DFT results

trigonal YCrTeO6 [P-31c, no. 163]; r²SCAN; ρ_calc 5.49 g/cm^3; energy above the convex hull of competing phases -15 meV/atom; cohesive energy (E_coh) 5.34 eV per atom
CaMgFe4 [F-43m]; r²SCAN; ρ_calc 4.99 g/cm^3; energy above the convex hull of competing phases 287 meV/atom; cohesive energy (E_coh) 3.49 eV per atom; density of states at the Fermi level 0.78 per eV per atom
rock-salt SnSe [Fm-3m, no. 225]; r²SCAN; ρ_calc 6.03 g/cm^3; cohesive energy (E_coh) 3.30 eV per atom; density of states at the Fermi level 0.013 per eV per atom [lab value: SnSe (Pnma): cohesive energy = 619 kJ/mol (heats of formation); SnSe (orthorhombic, Pnma): density = 6.179 g/cm³ (300 K)]
CaMoO3 [Pnma]; r²SCAN+U+rVV10; ρ_calc 5.14 g/cm^3; energy above the convex hull of competing phases 6 meV/atom [lab value: density = 5.171 g/cm³ (perovskite type, X-ray cell volume)]
monoclinic intermetallic YAu3Ga2 [C2/m, no. 12]; r²SCAN; ρ_calc 11.99 g/cm^3; energy above the convex hull of competing phases 7 meV/atom; cohesive energy (E_coh) 3.92 eV per atom; density of states at the Fermi level 0.29 per eV per atom
tetragonal intermetallic Ti3Fe2Be [P4/mmm, no. 123]; r²SCAN; ρ_calc 5.79 g/cm^3; energy above the convex hull of competing phases 6 meV/atom; cohesive energy (E_coh) 4.74 eV per atom; density of states at the Fermi level 0.15 per eV per atom
hexagonal vanadium aluminum carbide (V12Al3C8) [P63/mcm, no. 193]; r²SCAN; ρ_calc 5.28 g/cm^3; energy above the convex hull of competing phases -12 meV/atom; cohesive energy (E_coh) 6.19 eV per atom; density of states at the Fermi level 0.45 per eV per atom
FeCo [P4/mmm], no spin; r²SCAN; ρ_calc 9.61 g/cm^3; cohesive energy (E_coh) 4.08 eV per atom; density of states at the Fermi level 1.56 per eV per atom [lab value: FeCo (wairauite, Pm-3m): density = 8.23 g/cm³ (calculated from X-ray cell)]
tetragonal Mg2GeSiP4 [I-4, no. 82]; r²SCAN; ρ_calc 2.64 g/cm^3; energy above the convex hull of competing phases 1 meV/atom; cohesive energy (E_coh) 3.65 eV per atom
monoclinic SbTeSe3 [P21/m, no. 11]; vdW-DF-cx; ρ_calc 5.56 g/cm^3; energy above the convex hull of competing phases 103 meV/atom; density of states at the Fermi level 0.35 per eV per atom
C15 CaIr2; r²SCAN; ρ_calc 13.21 g/cm^3; energy above the convex hull of competing phases 21 meV/atom; cohesive energy (E_coh) 5.97 eV per atom; density of states at the Fermi level 0.61 per eV per atom
tetragonal strontium calcium titanium oxide (SrCa2Ti2O7) [I4/mmm, no. 139]; r²SCAN; ρ_calc 4.25 g/cm^3; energy above the convex hull of competing phases 21 meV/atom; cohesive energy (E_coh) 6.33 eV per atom
Sr2FePdO6 [R-3]; r²SCAN; ρ_calc 6.13 g/cm^3; energy above the convex hull of competing phases 39 meV/atom; cohesive energy (E_coh) 4.86 eV per atom; density of states at the Fermi level 0.17 per eV per atom
trigonal Bi2Sn2Te2S3 [P-3m1, no. 164]; r²SCAN+rVV10; ρ_calc 6.53 g/cm^3; energy above the convex hull of competing phases 45 meV/atom; cohesive energy (E_coh) 3.29 eV per atom
G-phase Nb6Co16Ge7; r²SCAN; ρ_calc 9.09 g/cm^3; energy above the convex hull of competing phases 111 meV/atom; cohesive energy (E_coh) 5.09 eV per atom; density of states at the Fermi level 0.44 per eV per atom
Hf2PbC MAX phase; r²SCAN; ρ_calc 13.32 g/cm^3; energy above the convex hull of competing phases -40 meV/atom; cohesive energy (E_coh) 6.51 eV per atom; density of states at the Fermi level 0.36 per eV per atom